Calculated properties

When an N atom (bonded to 3 Si at 1.67 to 1.75 Å; bonded to the added Si; 6.4 Å into the amorphous Si3N4 from the other interface) at interstitial Si (charge +2; 6.8 Å into the amorphous Si3N4 from the interface) in a stack of SiO2/Si3N4 interface is calculated with PBEsol ΔSCF on HSE06 geometries (remark: atoms' shifts narrowly missed their lab check; one small model of the interface; includes a wider rearrangement of the stack; a bond of the stack has broken), the N 1s chemical shift due to final-state effects, relative to the same atom in the defect-free system is -0.35 eV.